DFT results

Formula & Symmetry & Case & Method & Result \\
\hline
AgGaBr$_{2}$I$_{2}$ & P1 & neutral point defect $\mathrm{Ag_{I}}$ (site 2 of 2), 30-atom supercell & RS-DDH+SOC & calculated largest eigenvalue gap in the neighborhood of the Fermi level 4.102 eV; calculated HOMO-LUMO energy gap ΔE$_{HL}$ 4.102 eV \\
Nb$_{4}$Ru$_{5}$Ir & P$\bar{1}$ & - & HSE & N(E) within ~0.2 eV of E$_{F}$ 0.454 states/eV per atom \\
ordered Hf$_{0.25}$Zr$_{0.75}$S$_{2}$ & P2/m & two-dimensional (2D) nanosheet, 1 layer thick & rVV10 & harmonic average of the effective mass of holes over crystal directions 0.268 m_e \\
LaRhAsF(100) & P4/nmm & film thickness 12.0 Å & MS-B86bl & N(E) within ~0.2 eV of E$_{F}$ 0.293 states/eV per atom \\
strontium trisulfide(100) & P$\bar{4}$2$_{1}$m & film thickness 10.0 Å & GW (G0W0@r²SCAN) & calculated electronic band gap 3.32 eV \\
rock-salt InSe & Fm-3m & Sr substituting for In, 1 in 16 & HSE & ΔE$_{sub}$ -2.90 eV \\
HfTi$_{2}$C$_{2}$(11$\bar{2}$0) & R$\bar{3}$m & film thickness 9.4 Å & GGA-PBEsol & surface energy 3.04 J/m^2 \\
La2Ru3Co & R-3m & Y substituting for La, 1 in 8 & GGA-PBEsol & N(E) within ~0.4 eV of E$_{F}$ 1.317 states/eV per atom; degree of spin polarisation around E$_{F}$ -22.47 %; largest on-site spin moment 0.901 μ_B \\